Task: estimate the DFT-r2SCAN result for PtMgLiSb (F-43m).
Answer: N(EF) 0.080 per eV per atom

Task: estimate the DFT-r2SCAN result for YV2B6 (P6/mmm).
Answer: N(EF) 0.27 per eV per atom

Q: What does DFT-r2SCAN give for AlFe2Y2 (Immm)?
A: The N(EF) is 0.68 per eV per atom.

Task: estimate the DFT-r2SCAN result for Au2IrCoLa8 (P2/m).
Answer: N(EF) 1.12 per eV per atom

Task: estimate the DFT-r2SCAN result for Al8Mn4Eu (I4/mmm).
Answer: N(EF) 0.50 per eV per atom

Q: What does DFT-r2SCAN give for Ga5InTi4 (P4/m)?
A: The N(EF) is 0.54 per eV per atom.

Q: What does DFT-r2SCAN give for Ba2Ga2Al3 (C2/m)?
A: The N(EF) is 0.40 per eV per atom.

Task: estimate the r2SCAN+rVV10 result for Bi5Ca8P (I-4).
Answer: N(EF) 0.60 per eV per atom

Task: estimate the DFT-r2SCAN result for RuMg3O6 (R-3).
Answer: N(EF) 0.31 per eV per atom

Q: What does DFT-r2SCAN give for AgCu4Sb (F-43m)?
A: The N(EF) is 0.13 per eV per atom.

Task: estimate the r2SCAN+rVV10 result for NiCeBaSe4 (P2_1/m).
Answer: N(EF) 0.53 per eV per atom

Task: estimate the DFT-r2SCAN result for Fe2VTa3 (P4/mmm).
Answer: N(EF) 0.58 per eV per atom

Q: What does r2SCAN+rVV10 give for Mn2TaSe6 (C2/m)?
A: The N(EF) is 0.32 per eV per atom.

Q: What does DFT-r2SCAN give for Sn2Zr3ScC2 (P3m1)?
A: The N(EF) is 0.36 per eV per atom.

Task: estimate the DFT-r2SCAN result for TiZrN (C2/m).
Answer: N(EF) 0.69 per eV per atom

Q: What does DFT-r2SCAN give for AuMo3N (Pm-3m)?
A: The N(EF) is 0.82 per eV per atom.

Task: estimate the DFT-r2SCAN result for AlPdNiLa (P6_3mc).
Answer: N(EF) 0.60 per eV per atom

Q: What does DFT-r2SCAN give for Ga2Pt3PdLa2 (P3m1)?
A: The N(EF) is 0.44 per eV per atom.

Q: What does DFT-r2SCAN give for RuW4V5 (P4/mmm)?
A: The N(EF) is 0.50 per eV per atom.

Q: What does DFT-r2SCAN give for ScFe2NiC (P4/mmm)?
A: The N(EF) is 0.57 per eV per atom.

Task: estimate the DFT-r2SCAN result for Ba4Pt3Zn (Pmm2).
Answer: N(EF) 0.50 per eV per atom

Q: What does DFT-r2SCAN give for OsZrSi (Pnma)?
A: The N(EF) is 0.13 per eV per atom.

Q: What does DFT-r2SCAN give for Cd2Na2F7 (Cmmm)?
A: The N(EF) is 0.67 per eV per atom.

Q: What does DFT-r2SCAN give for RuNiP (F-43m)?
A: The N(EF) is 0.42 per eV per atom.

Q: What does DFT-r2SCAN give for Al3PtSc4 (P4/mmm)?
A: The N(EF) is 0.36 per eV per atom.

Q: What does DFT-r2SCAN give for Cu3Pd2Ca (P6/mmm)?
A: The N(EF) is 0.30 per eV per atom.

Q: What does DFT-r2SCAN give for Au2BaGe2 (I4/mmm)?
A: The N(EF) is 0.47 per eV per atom.

Q: What does DFT-r2SCAN give for VMnRu (I4mm)?
A: The N(EF) is 0.96 per eV per atom.

Q: What does DFT-r2SCAN give for PdCrLa2As2O2 (P-4m2)?
A: The N(EF) is 0.38 per eV per atom.

Q: What does DFT-r2SCAN give for Mg2BaSi2 (P2_1/m)?
A: The N(EF) is 0.16 per eV per atom.

Q: What does DFT-r2SCAN give for Au3Sb2 (Ibam)?
A: The N(EF) is 0.41 per eV per atom.

Q: What does DFT-r2SCAN give for Au2YCa (P4/mmm)?
A: The N(EF) is 0.63 per eV per atom.